{"formula": "RbAuS3", "sg": "C2/c, No. 15", "xc": "r²SCAN + SOC", "hole-band spin splitting [meV]": 0.00, "valence-band spin-splitting constant [eV Å]": 0.00, "conduction band spin-splitting energy [meV]": 0.00, "CB spin-splitting coefficient α [eV Å]": 0.00}
{"formula": "Ra2InNbO6", "sg": "Fm-3m, No. 225", "xc": "r²SCAN + SOC", "hole-band spin splitting [meV]": 0.00, "valence-band spin-splitting constant [eV Å]": 0.00, "conduction band spin-splitting energy [meV]": 0.00, "CB spin-splitting coefficient α [eV Å]": 0.00}
{"formula": "Fr2CuCl5", "sg": "I4mm", "xc": "r²SCAN + SOC", "hole-band spin splitting [meV]": 3, "valence-band spin-splitting constant [eV Å]": 0.05, "conduction band spin-splitting energy [meV]": 1}
{"formula": "cubic perovskite CsHgF3", "sg": "Pm-3m", "xc": "r²SCAN + SOC", "hole-band spin splitting [meV]": 0.00, "valence-band spin-splitting constant [eV Å]": 0.00, "conduction band spin-splitting energy [meV]": 0.00, "CB spin-splitting coefficient α [eV Å]": 0.00}
{"formula": "K2CeI2Cl4", "sg": "C2/m, No. 12", "xc": "r²SCAN + SOC", "hole-band spin splitting [meV]": 0.00, "valence-band spin-splitting constant [eV Å]": 0.00, "conduction band spin-splitting energy [meV]": 0.00, "CB spin-splitting coefficient α [eV Å]": 0.00}
{"formula": "C10H11CdNO8", "sg": "P-1, No. 2", "xc": "r²SCAN + SOC", "hole-band spin splitting [meV]": 0.00, "valence-band spin-splitting constant [eV Å]": 0.00, "conduction band spin-splitting energy [meV]": 0.00, "CB spin-splitting coefficient α [eV Å]": 0.00}
{"formula": "HfHSBr", "sg": "R3m, No. 160", "xc": "r²SCAN + SOC", "hole-band spin splitting [meV]": 62, "conduction band spin-splitting energy [meV]": 130}
{"formula": "AgCuPtF6", "sg": "P4_2nm, No. 102", "xc": "r²SCAN + SOC", "hole-band spin splitting [meV]": 12, "conduction band spin-splitting energy [meV]": 0.00}